{"compound": "tungsten molybdenum silicide (WMoSi4)", "space_group": "C2/m", "system": "(110) slab, 11.8 Å thick film", "method": "PBEsol", "DOS within ~0.2 eV of E_F [states/eV per atom]": 0.440}
{"compound": "PtPdGe2", "space_group": "Pmn21", "method": "PBE", "DOS within ~0.2 eV of E_F [states/eV per atom]": 0.284}
{"compound": "intermetallic CoNiCu", "space_group": "P3m1", "system": "(11-20) slab, 3.7 Å thick film", "method": "PBEsol", "DOS within ~0.2 eV of E_F [states/eV per atom]": 1.292, "DOS spin polarization near E_F [%]": -72.87, "maximum spin magnetic moment on a single atom [μ_B]": 1.873}
{"compound": "FeB-type TiSi", "space_group": "Pnma", "system": "(001) surface, 7.5 Å film", "method": "vdW-DF-C09", "DOS within ~0.2 eV of E_F [states/eV per atom]": 1.054}
{"compound": "ZrNbN2", "space_group": "P-6m2", "method": "optB88-vdW", "DOS within ~0.2 eV of E_F [states/eV per atom]": 0.390, "average v_F [10⁵ m/s]": 4.157}
{"compound": "rock-salt EuO", "system": "(001) slab, 5.1 Å thick film", "method": "PBEsol", "remark": "doubtful", "DOS within ~0.2 eV of E_F [states/eV per atom]": 0.911, "DOS spin polarization near E_F [%]": 90.58}
{"compound": "intermetallic CoTi", "system": "(110)-oriented film, thickness: approx. 8 Å", "method": "revPBE", "DOS within ~0.2 eV of E_F [states/eV per atom]": 0.855}
{"compound": "delta-WN", "space_group": "P-6m2", "system": "(11-20) slab, 8.5 Å thick film", "method": "LDA+SOC", "DOS within ~0.2 eV of E_F [states/eV per atom]": 0.525}
{"compound": "KFe2As2", "space_group": "I4/mmm", "system": "(101) surface, 7.1 Å film", "method": "PBEsol", "DOS within ~0.2 eV of E_F [states/eV per atom]": 0.775, "DOS spin polarization near E_F [%]": -54.77, "maximum spin magnetic moment on a single atom [μ_B]": 2.126}
{"compound": "Li3Mg2", "space_group": "C2/m", "system": "(100) surface, 7.2 Å film", "method": "PBE+D3(BJ)", "DOS within ~0.2 eV of E_F [states/eV per atom]": 0.584}
{"compound": "tungsten chromium silicide (WCrSi4)", "space_group": "C2/m", "system": "(100) slab, 7.7 Å thick film", "method": "r2SCAN", "remark": "doubtful", "DOS within ~0.2 eV of E_F [states/eV per atom]": 0.503}
{"compound": "intermetallic AuZr2", "space_group": "I4/mmm", "system": "(001) slab, 11.4 Å thick film", "method": "PBE", "DOS within ~0.2 eV of E_F [states/eV per atom]": 1.247}
{"compound": "tantalum niobium carbide (TaNbC2)", "space_group": "R-3m", "system": "(10-10) slab, 5.4 Å thick film", "method": "r2SCAN", "DOS within ~0.2 eV of E_F [states/eV per atom]": 0.324}
{"compound": "intermetallic CoAgCu2", "space_group": "P-6m2", "system": "(11-20) slab, 6.5 Å thick film", "method": "PBEsol", "DOS within ~0.2 eV of E_F [states/eV per atom]": 0.706, "DOS spin polarization near E_F [%]": -48.24, "maximum spin magnetic moment on a single atom [μ_B]": 1.753}
{"compound": "α-Fe", "system": "(111) slab, 4.0 Å thick film", "method": "AM05", "DOS within ~0.2 eV of E_F [states/eV per atom]": 1.146, "DOS spin polarization near E_F [%]": -17.12, "maximum spin magnetic moment on a single atom [μ_B]": 2.998}
{"compound": "K2MoCl6", "space_group": "Fm-3m", "method": "PBEsol", "DOS within ~0.2 eV of E_F [states/eV per atom]": 0.551, "DOS spin polarization near E_F [%]": 100, "maximum spin magnetic moment on a single atom [μ_B]": 1.274}
{"compound": "Co4SiGe3", "space_group": "Cm", "system": "(010) surface, 9.1 Å film", "method": "r2SCAN", "DOS within ~0.2 eV of E_F [states/eV per atom]": 0.688}
{"compound": "tantalum vanadium nitride (TaVN2)", "space_group": "Imm2", "system": "(100) slab, 4.3 Å thick film", "method": "PBEsol", "DOS within ~0.2 eV of E_F [states/eV per atom]": 1.008}
{"compound": "CoPtGe2", "space_group": "Pmn21", "system": "(100) surface, 5.4 Å film", "method": "revPBE", "DOS within ~0.2 eV of E_F [states/eV per atom]": 0.717}
{"compound": "S-MgCuAl2", "system": "(001) slab, 7.1 Å thick film", "method": "r2SCAN", "DOS within ~0.2 eV of E_F [states/eV per atom]": 0.488}
{"compound": "intermetallic HfTi3", "space_group": "Imm2", "system": "(100) slab, 7.5 Å thick film", "method": "PBEsol", "DOS within ~0.2 eV of E_F [states/eV per atom]": 1.150}
{"compound": "Zr5CN4", "space_group": "C2/m", "system": "(100) slab, 18.7 Å thick film", "method": "PBEsol", "DOS within ~0.2 eV of E_F [states/eV per atom]": 0.319}
{"compound": "intermetallic In6Al", "space_group": "C2/m", "system": "(100) slab, 11.7 Å thick film", "method": "PW91", "DOS within ~0.2 eV of E_F [states/eV per atom]": 0.504}
{"compound": "NbS2", "space_group": "P63/mmc", "system": "sheet, 5 layers", "method": "LDA", "DOS within ~0.2 eV of E_F [states/eV per atom]": 0.849}
{"compound": "Pt4GeSi", "space_group": "C2/m", "method": "PBE", "DOS within ~0.2 eV of E_F [states/eV per atom]": 0.247}
{"compound": "MnP", "system": "(100) film, about 8 Å thick, with Te for the outermost P", "method": "LDA", "DOS within ~0.2 eV of E_F [states/eV per atom]": 0.867, "DOS spin polarization near E_F [%]": -21.70, "maximum spin magnetic moment on a single atom [μ_B]": 2.376}
{"compound": "Ni2AuSn", "system": "(110) film, about 9 Å thick, with Bi for the outermost Sn", "method": "PBE", "DOS within ~0.2 eV of E_F [states/eV per atom]": 0.622}
{"compound": "molybdenum tungsten silicide (Mo3WSi8)", "space_group": "Immm", "system": "(010) slab, 7.9 Å thick film", "method": "PBE", "DOS within ~0.2 eV of E_F [states/eV per atom]": 0.491}
{"compound": "PrNi2B2C", "space_group": "I4/mmm", "method": "PBEsol", "DOS within ~0.2 eV of E_F [states/eV per atom]": 1.668, "DOS spin polarization near E_F [%]": 72.44, "maximum spin magnetic moment on a single atom [μ_B]": 1.724}
{"compound": "TiPtSe2Te2", "space_group": "P3m1", "system": "free-standing 2D crystal, 2-layer-thick film", "method": "PBE", "DOS within ~0.2 eV of E_F [states/eV per atom]": 0.373}
{"compound": "Ag2Ni3Sn2", "space_group": "Cm", "system": "(010) surface, 8.0 Å film", "method": "PBEsol", "DOS within ~0.2 eV of E_F [states/eV per atom]": 0.644}
{"compound": "L12 Fe3Ga", "system": "(111) slab, 8.3 Å thick film", "method": "PBEsol", "DOS within ~0.2 eV of E_F [states/eV per atom]": 0.987, "DOS spin polarization near E_F [%]": -24.63, "maximum spin magnetic moment on a single atom [μ_B]": 2.384}